DFT results

When an In atom (bonded to 5 O at 2.02 to 2.53 Å) in amorphous InGaZnO4 of low density (5.24 g/cm³) (defect-free, quenched sample 3) is calculated with HSE06 on r2SCAN geometries (remark: such values missed their lab check, which had only other elements; a learned potential made the glass), the ¹¹⁵In quadrupolar coupling constant C_Q is -417 MHz.
When the band of the bend of OH bonded to two Hf (mixed with the rock of CH3 bonded to Si; the lower in wavenumber of 2 such; one mode per cell) at the reacting site after the step O-H* + SiMe3Cl → O-SiMe3* + HCl on hydroxylated m-HfO₂(1̄11) with 2.3 terminal and 2.3 bridging OH groups per nm² (slab model with a cell area of 1.3 nm²) is calculated with r2SCAN+rVV10 (remark: the product may have lower forms), the contribution of the assigned motion to the band is 49 %.
We ran optB88-vdW//r2SCAN+rVV10 on MoCl5 adsorbed on a full inhibitor layer of ethanol (bound by EtOH → C2H5O* + ½ H2; 5.7 per nm²) on bare Ru(0001) (1.57 nm² cell) (remark: not checked against measurements; it binds more strongly between the inhibitors; the adsorbed precursor is ionized, so this holds only at about one per cell) and found that its ΔE_ads for the molecularly adsorbed state (negative = stable) is -1.66 eV.
We ran r2SCAN+rVV10 on N₂ at the OH-terminated 4H-SiC(0001) surface, one OH per topmost Si (non-dissociative adsorption, θ = 1.02 nm⁻²) (remark: not checked against measurements; an idealized termination) and found that its E_ads (negative for stable adsorption) is -0.11 eV.
When H_i at the interstitial-type Frank partial in cubic silicon [Fd3̄m, no. 227] (Burgers vector 1/3⟨111⟩, line along ⟨110⟩, fault plane (111), core structure: 5/7 ring, with every atom fourfold, one defect per 15.4 Å of line) is calculated with r2SCAN, the shortest bond length of H at the dislocation core in the 0 charge state is 1.72 angstrom, the Löwdin atomic charge of H at the dislocation core (defect charge state 0) is -0.08 e, the Hirshfeld-projected atomic moment of hydrogen at the dislocation core for defect charge 0 is 0.03 μB, the distance from the dislocation core center to the most stable site, q = 0 is 2.9 angstrom and the excess Voronoi cell volume in the defect-free core at its preferred segregation site (charge state 0) is 5.5 %.
When a Hf atom (in Cl3H2Hf2O3; bonded to 2 O and 3 Cl) of the adsorbed product of the step Hf-O-H* + HfCl4 → Hf-O-HfCl3* + HCl (earlier: HfCl4 binds at O-H and loses Cl as HCl, then H2O replaces the grafted group's Cl with OH, releasing HCl (three times)) on SiO₂(101) (α-cristobalite, single SiOH: 4.9 nm⁻²) (at a coverage of 0.61/nm²) is calculated with PBEsol ΔSCF on r2SCAN+rVV10 geometries (remark: its lab check passed, but had no case like this; its calibration, in a metal, may not carry over; the product may have lower forms; less sure for a transition metal in a compound), the EB(Hf 4f7/2) (adsorbate-free surface E_vac = 0, calibrated to one experimental line) is 22.59 eV.
When Cd_Al in wurtzite aluminum nitride [P6₃mc, no. 186] (spin-polarized, total moment 2 μB at charge state +1 and 1 μB at charge state 0) is calculated with DD-r2SCAN + one-dimensional multiphonon theory with HSE06 coupling (remark: from an extrapolated curve; other routes probably dominate; such values missed their lab check badly, and real capture can be far faster), the direct non-radiative multiphonon capture cross-section for holes at 300 K, defect initially in charge state 0 is 7.7e-18 cm².
When an interstitial H atom just below the stepped (321) surface of molybdenum (6 H* per cell, areal density 10.8 nm⁻², weakest-binding one moved to its minimum-energy site 2.15–4.3 Å under the surface, other H* staying adsorbed) is calculated with rev-vdW-DF2 (remark: this method missed its lab check on pure metals), the energy with respect to surface-adsorbed H is 1.25 eV.
When a Cl atom (bonded to Ir of the surface) of reacted WCl6 (split into Cl5W (on Ir and O) and Cl (on Ir)) on (111) surface of iridium with 25% of its fcc hollows occupied by oxygen in a 2×2 superstructure (at a coverage of 0.98/nm²) is calculated with RPBE ΔSCF on r2SCAN+rVV10 geometries (remark: not checked against measurements; other products may be lower), the Cl 2p3/2 binding energy shift relative to Cl bonded to W in gas-phase WCl₆ (work function of the adsorbate-free surface added) is -3.13 eV.
We ran PBEsol (partly with r2SCAN force constants) + T-matrix and Boltzmann transport on C on N's site in β-Si3N4 [P63/m] (2c (on the threefold axis) N site, charge -1, no free-carrier scattering, 1e20 defects/cm³, averaged over directions) (remark: the same calculation in r2SCAN missed its lab check on dopants that give free carriers; the defect's scattering is probably a little low; the change in the bonds probably reaches beyond the atoms calculated; this method makes the pure crystal's conductivity far too high) and found that its lattice thermal conductivity κL at 300 K for a boundary mean free path of 20 nm is 21.9 W/(m·K), its lattice thermal conductivity κL at 300 K for a boundary mean free path of 100 nm is 52.3 W/(m·K) and its lattice thermal conductivity κL at 300 K for a boundary mean free path of 1000 nm is 103 W/(m·K).
When V_O + 2 H near the amorphous SiO₂/amorphous InGaZnO₄ interface, model 2 (distance from interface 1 into the amorphous SiO₂: 0.4 Å) is calculated with HSE06 (remark: one site in one model; one charge is only metastable; includes a wider rearrangement of the stack; this method missed its lab check), the Et − Ev (+2/0), a-InGaZnO₄ is 2.89 eV.
We ran RPBE//rev-vdW-DF2 on CH2CO adsorbed on W(110) (remark: the same calculation in rev-vdW-DF2 missed its lab check on binding energies) and found that its harmonic Gibbs free energy of adsorption at 10 Pa and 200 °C is -0.65 eV, its harmonic Gibbs free energy of adsorption at 10 Pa and 300 °C is -0.37 eV and its harmonic Gibbs free energy of adsorption at 10 Pa and 400 °C is -0.09 eV.
We ran CCSD(T)//ωB97X-D3(BJ) on BBr₃(CO) → BBr₂(CO) + Br (gas phase) (remark: not checked against measurements) and found that its bond dissociation energy at 0 K is 2.79 eV.
When w-AlN with 12.5% O on the anion sublattice and 4.17% compensating vacancies on the cation sublattice (no applied stress or strain, Al₄₆N₄₂O₆ cell, mono-domain) is calculated with r2SCAN (remark: not checked against measurements), the e33 is 1.40 C/m², the e31 is -0.68 C/m², the e15 is -0.30 C/m² and the clamped-film piezoelectric coefficient e31,f is -1.09 C/m².
When an unsupported 6-cation-layer (001) slab cleaved from ferroelectric o-ZrO₂ (Pca21) (polar axis: c, positive face: 1 × (O → N) per cell, negative face: 1 × (O → F) per cell, cell area: 27 Å²) is calculated with r2SCAN+rVV10 (remark: not checked against measurements), the layer-resolved ECoN, cation layer 1 from the positive (P+) polar surface is 5.1, the layer-resolved ECoN, cation layer 2 from the positive (P+) polar surface is 6.7, the layer-resolved ECoN, cation layer 3 from the positive (P+) polar surface is 6.7, the layer-resolved ECoN, cation layer 4 from the positive (P+) polar surface is 6.8, the layer-resolved ECoN, cation layer 5 from the positive (P+) polar surface is 6.6 and the layer-resolved ECoN, cation layer 6 from the positive (P+) polar surface is 5.7.
We ran HSE06 on r2SCAN+rVV10 geometries on neodymium-doped zinc blende GaN, 8.33 at.% on the cation sublattice (0 GPa, Ga₄₄Nd₄N₄₈ quasirandom supercell, single configuration) (remark: this method missed its lab check; 4f levels left out) and found that its theoretical band gap (counting any defect levels) is 3.0 eV.
When 3C-SiC (F-43m) with Te on 0.926% of the C sites (4.5×10²⁰ cm⁻³) (periodic array of neutral dopants, at the undoped r2SCAN lattice, no spin-orbit coupling) is calculated with TASK on r2SCAN geometries (remark: not checked against measurements), the energy shift of the top of the valence band on doping, with the cores of the host atoms lined up is 0.001 eV, the unfolded spectral weight of the valence band maximum is 97 %, the Te share of the VB edge is 2.5 %, the EC(doped) − EC(undoped) with the host cores aligned is -0.115 eV, the conduction-band-edge spectral weight after doping is 97 % and the tellurium character of the conduction band edge is 1.7 %.
When an O atom (bonded to 1 In and 2 Ga; 3.13 Å from the defect) at interstitial H (charge +1; as a hydroxyl; nearest metals Ga at 2.3 Å, Ga at 2.4 Å, Ga at 2.5 Å, In at 3.1 Å and In at 3.2 Å) in amorphous In-Ga-O with In:Ga = 1:5 is calculated with HSE06 on r2SCAN geometries (remark: such values missed their lab check; a learned potential made the glass), the ¹⁷O quadrupole coupling constant (C_Q) is 6.00 MHz.
When the gas-phase dissociative ionization e⁻ + SiMe2(OiPr) → SiMe(OiPr) + CH3⁺ + 2 e⁻ is calculated with CCSD(T)//ωB97X-D3(BJ) (remark: not checked against measurements), the reaction threshold energy from thermochemistry at 0 K is 11.95 eV.